Computed values

InGaZnO₄ (amorphous, low density, 5.24 g/cm³), Zn atom (bonded to 4 O at 1.90 to 2.14 Å), melt-quench model no. 7, without defects; r²SCAN (remark: such values missed their lab check; a learned potential made the glass); quadrupole coupling C_Q of ⁶⁷Zn -22.2 MHz; field-gradient asymmetry η 0.37
amorphous HfO₂ surface with OH at an areal density of 6.7 nm⁻², Cl atom (bonded to B, and to Hf of the surface) of intact adsorbed BCl3, adsorbate coverage of 0.84 per nm²; HSE06 ΔSCF on r²SCAN+rVV10 geometries (remark: not checked against measurements; one small patch, and a learned potential made the glass; a bond of the surface opens); core-level Cl 2p3/2 binding-energy shift (relative to Cl bonded to B in gaseous BCl3) -3.30 eV
α-cristobalite SiO2(101) with 4.9 single silanols per nm², band of the bend of OH bonded to Si (mixed with the motion of the slab's own bonds; Si-O stretch of OH bonded to Si; the higher in wavenumber of 2 such; 3 modes per cell) at the reacting site before the step O-H* + HfCl4 → O-HfCl3* + HCl, 1.6 nm² cell; r²SCAN+rVV10 (remark: not checked against measurements); infrared intensity (per cell, field normal to the surface) 6.6 km/mol
Mo(110)-(2×1)-O (θ = 1/2, 3-fold hollow sites), C atom (in C4H9S; bonded to 2 H and 2 C; one of 2 alike) of reacted BuSH (split into C4H9S (on Mo) and H (on Mo)), adsorbate coverage of 0.89 per nm²; r²SCAN ΔSCF on r²SCAN+rVV10 geometries (remark: its lab check passed, but had no case like this; other products may be lower; the hole is probably overscreened in this small cell); core-level C 1s binding energy (from the Fermi level, calibrated to one measured line) 284.68 eV
Ti_Ru defect 0.7 Å below the Ru(10-10) surface; RPBE on rescaled rev-vdW-DF2 geometries (remark: the same calculation in rev-vdW-DF2 missed its lab check on pure metals); substitution energy (Ti taken from solid Ti, Ru returned to solid Ru) -1.47 eV; segregation energy (from the like site 4.6 Å deep, negative if this site is favored) -0.43 eV